Formula & Symmetry & Case & Theory & Remark & Result \\
\hline
Co3Al2B2 & Cmmm & - & PET-OMat-S (machine-learned potential) & without LO-TO splitting & maximum zone-center phonon frequency (no LO-TO splitting) 857 1/cm \\
MgCu2SiTe4 & No. 121 & - & DFT (r2SCAN) & - & c33 68.93 GPa; c44 31.03 GPa; Voigt-Reuss-Hill Poisson ratio ν_VRH 0.332; polycrystalline longitudinal sound velocity 4.192 km/s; isotropic aggregate VS 2.102 km/s; θD from the mean sound velocity 231.8 K \\
inverse perovskite Sc3InN & - & -3.6% [110] uniaxial strain & PET-OMat-S (machine-learned potential) & - & elastic strain energy 15.73 meV/atom; applied uniaxial stress (σ > 0 for tension) -8.052 GPa \\
In4PSb3 & No. 160 & - & r2SCAN+SOC & - & mean atomic volume 32.7 Å3/atom \\
Sc2CuAl & P4/mmm & - & hybrid DFT (HSE06) & - & mean atomic volume 18.5 Å3/atom \\
NaO & No. 187 & - & DFT (r2SCAN) & doubtful: two programs disagree under PBEsol & birefringence Δn (ne − no) 0.163 \\
Gd3InO & No. 115 & - & DFT-PBEsol & - & mean atomic volume 21.8 Å3/atom \\
LaCuPdIn & No. 160 & in the unit cell of LaPtPdIn & DFT-PBEsol & - & ρλ perpendicular to the c-axis 9.795 10⁻¹⁶ Ω m²; ρλ along the c-axis 20.90 10⁻¹⁶ Ω m² \\